Compound, Symmetry, Theory, Result
Sc₅PtGa₄, P4/mmm, r2SCAN meta-GGA, states at Fermi level with spin-orbit coupling 0.35 per eV per atom
Y4BCl5, C2/m, r2SCAN+rVV10, unscreened plasma energy of free electrons 2.33 eV; least unscreened plasma energy over polarisations 0.97 eV; lowest plasmon 1.49 eV; interband onset 0.32 eV; width of clear window above plasmon 0.00 eV; sunlight absorbed by an opaque piece 71 %